Computed values

SnGeSeTe (space group R3m), +1% uniaxial strain along [0001]; optB86b-vdW; computed band gap: 0.20 eV
Zr2NiSi2 (space group Immm), on the lattice of Zr2PdSi2; DFT-LDA; computed band gap: 0.00 eV
MnFe2Ni8 (space group C2/m), +1.2% uniaxial strain along [100]; GGA-PBEsol; computed band gap: 0.00 eV
Y3NbO7 (space group Cmcm), +0.8% biaxial strain in the (001) plane; evGW0@r2SCAN; computed band gap: 5.04 eV